{"compound": "orthorhombic ZrPdSb", "space_group": "Pnma", "method": "r2SCAN", "net magnetic moment μ [μB/atom]": 0.00}
{"compound": "SrUO4", "space_group": "R-3m", "method": "r2SCAN", "net magnetic moment μ [μB/atom]": 0.00}
{"compound": "triclinic KIO3", "space_group": "P1", "method": "r2SCAN", "net magnetic moment μ [μB/atom]": 0.00}
{"compound": "monoclinic PtRhF5", "space_group": "P2/c", "method": "r2SCAN", "net magnetic moment μ [μB/atom]": 0.00}
{"compound": "tetragonal WO3", "space_group": "I-42d", "method": "r2SCAN+rVV10", "net magnetic moment μ [μB/atom]": 0.00}
{"compound": "orthorhombic Ba3Cu2Au2", "space_group": "Imm2", "method": "PBE", "net magnetic moment μ [μB/atom]": 0.00}
{"compound": "trigonal CaBe2P2", "space_group": "P-3m1", "method": "r2SCAN", "net magnetic moment μ [μB/atom]": 0.00}
{"compound": "tetragonal Mg(NH2)2", "space_group": "I-42d", "method": "r2SCAN+rVV10", "net magnetic moment μ [μB/atom]": 0.00}
{"compound": "trigonal Rh2Cu", "space_group": "P-3m1", "method": "PBEsol", "net magnetic moment μ [μB/atom]": 0.00}
{"compound": "cubic Co2FeGe", "space_group": "Fm-3m", "method": "LDA", "net magnetic moment μ [μB/atom]": 1.25, "expt.": "saturation moment per atom = 1.43 μB (L2_1)"}
{"compound": "monoclinic Sn2P2Se6", "space_group": "P2_1/c", "method": "r2SCAN+rVV10", "net magnetic moment μ [μB/atom]": 0.00}
{"compound": "orthorhombic Li3AgO2", "space_group": "Iba2", "method": "r2SCAN", "net magnetic moment μ [μB/atom]": 0.00}